Compound; Space group; Case; Theory; Surface energy per unit area [J/m²]; expt.
tin sulfide Sn₂S₃; P2₁/m; (101̄) slab, outermost layer SnS, subsurface S; r2SCAN+rVV10; 0.2; -
ScAsO₄; Cmcm; (112) slab, outermost layer O, subsurface O; DFT (r2SCAN); 0.7; -
B2 YAu; -; (111) slab, outermost layer a half layer of Au, subsurface Y; DFT (r2SCAN); 1.2; -
magnesium zinc sulfide MgZn₂S₃; Cmc2₁; (110) slab, outermost layer MgZnS₂, subsurface Zn₂S₂; DFT (r2SCAN); 0.6; -
FeS₆F₂; P1̄; (011) slab, outermost layer S, subsurface S and F; r2SCAN+rVV10; 0.2; -
CaSn2O5; P-1; (110) surface, ending in O over 2 O; DFT (r2SCAN); 1.0; -
Au; -; (100) slab, outermost layer Au, subsurface Au; DFT (r2SCAN); 1.1; Au (fcc, Fm-3m): mean surface energy = 1.4 J/m²
Ca₂Ni₃ intermetallic; Cmce; (001) slab, outermost layer a half layer of Ni, subsurface Ca; DFT (r2SCAN); 1.4; -
YRu4B4; I41/acd; (101) surface, ending in B over Ru; DFT (r2SCAN); 2.4; -
Pd3Pt2Ag; P4/mmm; (100) surface, ending in half a plane of Pd over Pt2Ag; DFT (r2SCAN); 1.8; -
orthorhombic BeSiN2; Pna21; (110) surface, ending in BeN over BeN and SiN; DFT (r2SCAN); 3.4; -
YO(OH); P2₁/m; (101̄) slab, outermost layer H, subsurface O; DFT (r2SCAN); 0.7; -